DFT results

Crystal & Space group & measured & Theory & Result \\
\hline
rhombohedral aluminum carbide & - & refractive index 2.7 (hexagonal, at 589 nm) & r2SCAN shifted to the HSE06 gap & long-wavelength index of refraction 2.61; high-frequency dielectric constant ε∞ 6.81; n at 589 nm 2.73; static electronic birefringence 0.187; birefringence value (Δn) at λ = 589 nm 0.227; threshold energy for direct absorption of 1 per micrometer 3.69 eV \\
Rb2CoCl4 & Pnma & - & r2SCAN+U+rVV10 & rate of change of the band gap with pressure -67.6 meV/GPa; calculated change in band gap per unit volumetric strain 1.10 eV; calculated rate of change of the minimum vertical gap with the natural logarithm of volume 0.99 eV; volume scaling exponent of the magnetic moment 0.00; bulk modulus B 16.2 GPa \\
NiCu4Au5 & P4/mmm & - & DFT (r2SCAN) & calculated band gap with SOC 0.00 eV \\
AlV2Te4 & Fd-3m & - & r2SCAN+rVV10 & on-site magnetic moment m_Al 0.05 Bohr magnetons; on-site magnetic moment m_V 2.40 Bohr magnetons; on-site magnetic moment m_Te -0.09 Bohr magnetons \\
Bi3SiS6 & Cmc21 & - & r2SCAN+rVV10 & maximum ρλ over the transport axes 60.2 ×10⁻¹⁶ Ω m² \\
Y₂PtAl intermetallic & P2₁/m, #11 & - & DFT (r2SCAN) & Fermi-level DOS including spin-orbit effects 0.65 per eV per atom; binding energy per atom relative to free atoms (SOC included) 5.12 eV atom⁻¹ \\
W₂NiLa₂Ba₂O₁₂ & R-3m, #166 & - & r2SCAN+U & electric field gradient Vzz at W 13.8 ×10²¹ V/m²; electric field gradient asymmetry η at the tungsten nucleus 0.00 \\
Ni5In & Cmmm & - & DFT (r2SCAN) & bulk modulus B 181 GPa \\
TlMnBr4 & P-1 & - & r2SCAN+U+rVV10 & in-plane electron effective mass 1.2 mₑ; electron density-of-states effective mass 1.5 mₑ; Nc at 300 K 4.8e+19 cm⁻³; energy separation to the next conduction band of the same spin 2.71 eV; hole mass 0.99 mₑ; hole eff. mass (in-plane) 0.67 mₑ \\
Ca₂CrO₇P & Cm, #8 & - & r2SCAN+U & elastic modulus c11 160 GPa; elastic modulus c12 53.7 GPa; elastic modulus c13 70.3 GPa; elastic modulus c22 116 GPa; elastic modulus c23 72.6 GPa; elastic modulus c33 122 GPa \\
Pd6Cu3Ag2 & R-3m & - & DFT (r2SCAN) & cell volume per atom 14 Å³/atom \\
PdY₆Se₂S₃ & C2/m, #12 & - & DFT (r2SCAN) & reflectivity at 450 nm 23 %; reflectivity at 550 nm 43 %; reflectivity at 633 nm 57 %; reflectivity at 650 nm 59 % \\
La₂Th₅O₁₃ (lanthanum thorium oxide) & R3m, #160 & - & r2SCAN shifted to the HSE06 gap & threshold energy for direct absorption of 1 per micrometer 4.67 eV; calculated offset of the absorption onset above the band gap 1.02 eV; threshold energy for direct absorption of 10 per micrometer 6.44 eV; direct-transition absorption coefficient α(589 nm) 0.00 per μm; η_max of an ideal 0.5 μm thick solar cell (direct transitions only) 0.0 % \\
CsRb2AlBi2 & Ibam & - & r2SCAN+rVV10 shifted to the HSE06 gap & calculated offset of the absorption onset above the band gap 0.34 eV; threshold energy for direct absorption of 10 per micrometer 1.65 eV; direct-transition absorption coefficient α(589 nm) 16 per μm; η_max of an ideal 0.5 μm thick solar cell (direct transitions only) 14.6 % \\
C14H8CuF4O5 & P-1 & - & r2SCAN+rVV10 & shortest H–O bond length 0.97 Å; shortest H–C bond length 1.08 Å; shortest C–O bond length 1.25 Å; shortest C–F bond length 1.34 Å; nearest-neighbour C–C distance 1.38 Å; shortest Cu–O bond length 1.96 Å \\
CsAgAl₂Cl₈ (cesium silver aluminum chloride) & P-3, #147 & - & r2SCAN+rVV10 & shortest Al–Cl bond length 2.15 Å; shortest Ag–Cl bond length 2.74 Å; shortest Cs–Cl bond length 3.68 Å \\